Simulation summary

We ran r²SCAN ΔSCF on r²SCAN+rVV10 geometries on a surface Si atom (bonded to 3 Si, and to Si of the adsorbate; 0.1 Å above the adsorbate-free surface's top heavy atom) beside the adsorbed product of the step Si-H* + SiH(NMe2)3 → Si-SiH(NMe2)2* + HNMe2 on H-terminated Si(100)-(2×1) (one H per dimer atom) (coverage 0.85 × 10¹⁴ cm⁻²) (remark: its lab check passed, but had no case like this; the product may have lower forms) and found that its Si 2p3/2 BE (vs. E_vac of the adsorbate-free surface, one-point calibration to experiment) is 103.80 eV, its ΔE_B(Si 2p3/2) relative to the substrate line is -0.05 eV, its initial-state Si 2p3/2 chemical shift referenced to the substrate signal is -0.16 eV and its final-state (screening) contribution to the Si 2p3/2 binding energy shift from the substrate line is 0.11 eV. When a surface Si atom (bonded to O, Si and Ge, and to O of the adsorbate; 1.5 Å below the adsorbate-free surface's top heavy atom) beside reacted CO2 (inserted into a surface Ge-Si bond) on OH/H-terminated Si0.5Ge0.5(100) (OH on Si and H on Ge of each dimer, alternating sides along the row) (coverage 0.82 × 10¹⁴ cm⁻²) is calculated with PBEsol ΔSCF on r²SCAN+rVV10 geometries (remark: one random arrangement of the alloy; other products may be lower), the Si 2p3/2 BE (vs. E_vac of the adsorbate-free surface, one-point calibration to experiment) is 105.36 eV and the ΔE_B(Si 2p3/2) relative to the substrate line is 1.60 eV. When a surface Si atom (bonded to 4 Ni and Si, and to Mo of the adsorbate; 0.2 Å below the adsorbate-free surface's top heavy atom) beside reacted MoCl5 (split into Cl4Mo (on Ni and Si) and Cl (on Si)) on bare NiSi(010), in the setting Pnma, whose b is the shortest axis (coverage 0.89 per nm²) is calculated with r²SCAN ΔSCF on r²SCAN+rVV10 geometries (remark: its lab check passed, but had no case like this; the thin slab distorts; the surface is metastable, as it has a lower form; other products may be lower), the Si 2p3/2 core-level binding energy relative to E_F (calibrated against one experimental peak) is 98.91 eV, the ΔE_B(Si 2p3/2) relative to the substrate line is -0.66 eV, the initial-state Si 2p3/2 chemical shift referenced to the substrate signal is -0.64 eV and the final-state (screening) contribution to the Si 2p3/2 binding energy shift from the substrate line is -0.02 eV. When a Si atom (bonded to 2 H, and to 2 Ni of the surface) of intact adsorbed SiH4 on clean NiAl(110) slab (coverage 1.08 × 10¹⁴ cm⁻²) is calculated with r²SCAN ΔSCF on r²SCAN+rVV10 geometries (remark: its lab check passed, but had no case like this; partly dissociated, with a bond stretched by over 18%), the Si 2p3/2 core-level binding energy relative to E_F (calibrated against one experimental peak) is 100.16 eV. We ran RPBE ΔSCF on r²SCAN+rVV10 geometries on a Si atom (bonded to N and 3 C) of intact adsorbed SiMe3(NMe2) on adsorbate-free Ru(0001) (coverage 0.99 × 10¹⁴ cm⁻²) (remark: its lab check passed, but had no case like this; the hole is probably overscreened in this small cell) and found that its Si 2p3/2 core-level binding energy relative to E_F (calibrated against one experimental peak) is 101.09 eV. We ran RPBE ΔSCF on r²SCAN+rVV10 geometries on a surface Si atom (bonded to 3 Co and 3 Si, and to O of the adsorbate; 0.1 Å below the adsorbate-free surface's top heavy atom) beside intact adsorbed iPrOH on bare CoSi2(111), ending in a Si-Co-Si trilayer (coverage 0.91 per nm²) (remark: its lab check passed, but had no case like this) and found that its Si 2p3/2 core-level binding energy relative to E_F (calibrated against one experimental peak) is 99.74 eV and its ΔE_B(Si 2p3/2) relative to the substrate line is 0.25 eV. When a Si atom (in C6H19N2Si, which has no bond to the surface; bonded to 2 N and 2 C) of reacted SiMe2(NMe2)2 (turned into C6H19N2Si (with H from the slab, with no bond to the surface)) on O-terminated TiN(111) (1 ML of O on the sites of the next N layer, with H on one third of the O atoms) (coverage 1.08 × 10¹⁴ cm⁻²) is calculated with PBEsol ΔSCF on r²SCAN+rVV10 geometries (remark: its lab check passed, but had no case like this; an idealized termination; other products may be lower; the hole is probably overscreened in this small cell; a charge-transfer final state, so the main line may lie higher), the Si 2p3/2 core-level binding energy relative to E_F (calibrated against one experimental peak) is 103.14 eV. When a Si atom (in C3H9Si; bonded to 3 C, and to O of the surface) of reacted SiMe3Cl (split into C3H9Si (on O) and Cl (with no bond to the surface)) on amorphous Al2O3 bearing 7.2 OH groups per square nanometer (coverage 0.90 × 10¹⁴ cm⁻²) is calculated with PBEsol ΔSCF on r²SCAN+rVV10 geometries (remark: its lab check passed, but had no case like this; one small patch, and a learned potential made the glass; the surface is metastable, as it has a lower form; other products may be lower), the Si 2p3/2 BE (vs. E_vac of the adsorbate-free surface, one-point calibration to experiment) is 105.62 eV. We ran r²SCAN ΔSCF on r²SCAN+rVV10 geometries on a Si atom (in C3H7Cl2Si; bonded to C and 2 Cl, and to O of the surface) of reacted Si(nPr)Cl3 (split into C3H7Cl2Si (on O) and Cl (on Mo)) on Mo(110) with one threefold-site O atom per two top-layer Mo atoms (2×1 periodicity) (coverage 0.89 × 10¹⁴ cm⁻²) (remark: its lab check passed, but had no case like this; other products may be lower) and found that its Si 2p3/2 core-level binding energy relative to E_F (calibrated against one experimental peak) is 102.60 eV. We ran HSE06 ΔSCF on r²SCAN+rVV10 geometries on a surface Si atom (bonded to 2 O and C, and to O of the adsorbate; 1.9 Å below the adsorbate-free surface's top heavy atom) beside reacted OH (bonded to the surface, from which CH3 came loose) on amorphous SiO2 with 4.1 Si-CH3 per nm² (coverage 0.69 per nm²) (remark: its lab check passed, but had no case like this; one small patch, and a learned potential made the glass; other products may be lower) and found that its Si 2p3/2 BE (vs. E_vac of the adsorbate-free surface, one-point calibration to experiment) is 107.49 eV and its ΔE_B(Si 2p3/2) relative to the substrate line is -0.62 eV. When a Si atom (bonded to 3 H and N, and to O of the surface) of intact adsorbed SiH3(NMe2) on bare amorphous InGaZnO4 (coverage 0.86 per nm²) is calculated with r²SCAN ΔSCF on r²SCAN+rVV10 geometries (remark: its lab check passed, but had no case like this; one small patch, and a learned potential made the glass; at best metastable, as a reacted form is lower), the Si 2p3/2 BE (vs. E_vac of the adsorbate-free surface, one-point calibration to experiment) is 106.73 eV. We ran PBEsol ΔSCF on r²SCAN+rVV10 geometries on a surface Si atom (bonded to 3 N, and to C of the adsorbate; 1.2 Å below the adsorbate-free surface's top heavy atom) beside reacted AlMe2(OiPr) (split into C4H10AlFO (with F from the slab, on F) and CH3 (on Si)) on β-Si3N4(0001) with 6.0 F and 6.0 NH per nm² (coverage 0.67 × 10¹⁴ cm⁻²) (remark: its lab check passed, but had no case like this; other products may be lower) and found that its Si 2p3/2 BE (vs. E_vac of the adsorbate-free surface, one-point calibration to experiment) is 106.35 eV and its ΔE_B(Si 2p3/2) relative to the substrate line is -0.28 eV. When a surface Si atom (bonded to 2 Si and 4 Ti, and to Ga of the adsorbate; 0.1 Å below the adsorbate-free surface's top heavy atom) beside intact adsorbed GaMe3 on pristine C54 TiSi2(001) (coverage 0.64 × 10¹⁴ cm⁻²) is calculated with r²SCAN ΔSCF on r²SCAN+rVV10 geometries (remark: its lab check passed, but had no case like this; the thin slab distorts; the surface is metastable, as it has a lower form; at best metastable, as a reacted form is lower), the Si 2p3/2 core-level binding energy relative to E_F (calibrated against one experimental peak) is 98.94 eV, the ΔE_B(Si 2p3/2) relative to the substrate line is -0.04 eV, the initial-state Si 2p3/2 chemical shift referenced to the substrate signal is 0.04 eV and the final-state (screening) contribution to the Si 2p3/2 binding energy shift from the substrate line is -0.08 eV. We ran PBEsol ΔSCF on r²SCAN+rVV10 geometries on a Si atom (bonded to 4 Cl) of intact adsorbed SiCl4 on clean RuAl(110) slab (coverage 1.00 × 10¹⁴ cm⁻²) (remark: its lab check passed, but had no case like this; at best metastable, as a reacted form is lower) and found that its Si 2p3/2 core-level binding energy relative to E_F (calibrated against one experimental peak) is 103.15 eV. We ran RPBE ΔSCF on r²SCAN+rVV10 geometries on a Si atom (bonded to 3 C and Cl) of intact adsorbed SiMe3Cl on adsorbate-free Cu(111) (coverage 1.14 × 10¹⁴ cm⁻²) (remark: its lab check passed, but had no case like this; the hole is probably overscreened in this small cell) and found that its Si 2p3/2 core-level binding energy relative to E_F (calibrated against one experimental peak) is 101.42 eV. We ran HSE06 ΔSCF on r²SCAN+rVV10 geometries on a surface Si atom (bonded to 3 C, and to O of the adsorbate; level with the adsorbate-free surface's top heavy atom; one of 2 alike) beside reacted O3 (split into OH (with H from the slab, on Si) and HO2 (with H from the slab, on Si)) on 4H-SiC(0001) surface with each topmost Si atom capped by one H atom (coverage 1.02 × 10¹⁴ cm⁻²) (remark: other products may be lower) and found that its Si 2p3/2 BE (vs. E_vac of the adsorbate-free surface, one-point calibration to experiment) is 105.92 eV and its ΔE_B(Si 2p3/2) relative to the substrate line is 0.28 eV. When a Si atom (in SiH; bonded to H, and to 4 W of the surface) of reacted SiH2I2 (split into SiH2 (on W) and 2 × I (on W)) on bare W(110) (coverage 0.88 per nm²) is calculated with PBEsol ΔSCF on r²SCAN+rVV10 geometries (remark: its lab check passed, but had no case like this; other products may be lower), the Si 2p3/2 core-level binding energy relative to E_F (calibrated against one experimental peak) is 99.57 eV.